1. Nb₂C (niobium hemicarbide) in P-3m1, Ge substitutional on Nb, 1 in every 18 substituted: optB86b-vdW DOS within ~0.4 eV of EF 0.449 states/eV per atom
2. Ag₂Au₃Bi₃ in P6₃/mcm, Cd substitutional on Ag, 1 in every 8 substituted: DFT-r2SCAN substitutional energy -0.2 eV